Q: What does HSE give for B at an interstitial site (B(i)) in indium gallium zinc oxide (R3m) (ordered model, charge +3)?
A: The nearest-neighbor B–In distance is 2.49 angstrom and the k_stretch(B–In) for the nearest In is 6.2 eV/Å².